{"compound": "MnCoCuGe₂", "space_group": "P3m1, trigonal", "method": "DFT-r2SCAN", "bulk modulus [GPa]": 126}
{"compound": "Pd₆S", "space_group": "P3̄1c, trigonal", "method": "DFT-r2SCAN", "bulk modulus [GPa]": 154}
{"compound": "Ca₄TiN₄", "space_group": "P1̄, triclinic", "method": "r2SCAN+rVV10", "bulk modulus [GPa]": 99}
{"compound": "Zr₆Sn₂O", "space_group": "P4/mnc, tetragonal", "method": "DFT-r2SCAN", "bulk modulus [GPa]": 123}
{"compound": "Ba₃Sc₄O₉", "space_group": "R3̄m, rhombohedral", "method": "r2SCAN+rVV10", "bulk modulus [GPa]": 135}
{"compound": "ZnPbBiSb", "space_group": "R3m", "method": "r2SCAN+rVV10", "bulk modulus [GPa]": 41}
{"compound": "LaAgTl₂", "space_group": "I4/mmm, tetragonal", "method": "DFT-r2SCAN", "bulk modulus [GPa]": 55}
{"compound": "Sc3AuO", "space_group": "I4/mcm", "method": "r2SCAN+rVV10", "bulk modulus [GPa]": 125}
{"compound": "InF3", "space_group": "R-3c", "method": "DFT-r2SCAN", "bulk modulus [GPa]": 20}
{"compound": "K2NaAlAs2", "space_group": "Ibam", "method": "DFT-r2SCAN", "bulk modulus [GPa]": 25}
{"compound": "TaBe", "space_group": "Cmcm, orthorhombic", "method": "DFT-r2SCAN", "bulk modulus [GPa]": 194}
{"compound": "Zn2Al2S5", "space_group": "P21", "method": "DFT-r2SCAN", "bulk modulus [GPa]": 47}
{"compound": "TiTa₃B₄", "space_group": "Pmm2, orthorhombic", "method": "DFT-r2SCAN", "bulk modulus [GPa]": 280}
{"compound": "La5Sb4S", "space_group": "I4/m", "method": "r2SCAN+rVV10", "bulk modulus [GPa]": 61}
{"compound": "Nd2N", "space_group": "R-3m", "method": "DFT-r2SCAN", "bulk modulus [GPa]": 61}
{"compound": "Sr₂SF₂", "space_group": "P3̄m1, trigonal", "method": "DFT-r2SCAN", "bulk modulus [GPa]": 62}
{"compound": "SrCaTiNbO₆", "space_group": "F4̄3m, cubic", "method": "DFT-r2SCAN", "bulk modulus [GPa]": 176}
{"compound": "ZrRh₂Au", "space_group": "P4/mmm, tetragonal", "method": "DFT-PBEsol", "bulk modulus [GPa]": 220}
{"compound": "Co₂FeAl", "space_group": "Fm3̄m, cubic", "method": "DFT-r2SCAN", "bulk modulus [GPa]": 204}
{"compound": "Li2HgSiO4", "space_group": "I-42m", "method": "DFT-r2SCAN", "bulk modulus [GPa]": 89}
{"compound": "BiGeTe3", "space_group": "R3m", "method": "r2SCAN+rVV10", "bulk modulus [GPa]": 34}
{"compound": "Sc2RuCd", "space_group": "P4/mmm", "method": "DFT-r2SCAN", "bulk modulus [GPa]": 94}
{"compound": "Sr₂NiSi₃", "space_group": "P6̄2m, hexagonal", "method": "DFT-r2SCAN", "bulk modulus [GPa]": 58}
{"compound": "Li₂Ni₂C", "space_group": "P4/mmm, tetragonal", "method": "DFT-r2SCAN", "bulk modulus [GPa]": 108}
{"compound": "Lu₂MnTiO₆", "space_group": "P2₁/c, monoclinic", "method": "r2SCAN+U", "bulk modulus [GPa]": 174}
{"compound": "Li₂Ti₃NbN₆", "space_group": "C2/m, monoclinic", "method": "DFT-r2SCAN", "bulk modulus [GPa]": 224}
{"compound": "Ta₅W₃", "space_group": "P4/mmm, tetragonal", "method": "r2SCAN+rVV10", "bulk modulus [GPa]": 244}
{"compound": "In₄Bi₃As", "space_group": "P4̄3m, cubic", "method": "r2SCAN+rVV10", "bulk modulus [GPa]": 42}
{"compound": "Cs₂HgTe", "space_group": "Fm3̄m, cubic", "method": "r2SCAN+rVV10", "bulk modulus [GPa]": 15}
{"compound": "Ac₃Cu₂Ge₄", "space_group": "C2/m, monoclinic", "method": "DFT-r2SCAN", "bulk modulus [GPa]": 77}
{"compound": "double perovskite Nd₂ZnIrO₆", "method": "DFT-r2SCAN", "bulk modulus [GPa]": 182}
{"compound": "MnFeAl2", "space_group": "P4/mmm", "method": "DFT-r2SCAN", "bulk modulus [GPa]": 120}